Calculated properties

wurtzite-structure ZnO with 50% of its cation sites occupied by Mg, stress-free, one quasi-random Zn24Mg24O48 cell, uniform polarization reversal through the layered hexagonal structure | GGA-PBEsol (remark: the same calculation in r2SCAN+rVV10 missed its lab check; real films switch at far lower fields) | intrinsic coercive field for forward switching, from the steepest slope of the energy path 9.5 MV/cm | homogeneous-switching coercive field from the path's steepest slope, backward 9.6 MV/cm
TiN (100), bare, bis(ethylcyclopentadienyl)ruthenium adsorbed on a full inhibitor layer of isopropanol (bound by iPrOH → C3H7O* + ½ H2; 5.0 per nm²), 1.78 nm² cell, gas at 10 Pa | transition-state theory on r2SCAN+rVV10 (remark: not checked against measurements; its electronic state is in doubt; with estimated vibrations) | log₁₀ of the equilibrium fractional surface coverage of the undissociated molecule at 250 °C, reactions excluded -9.7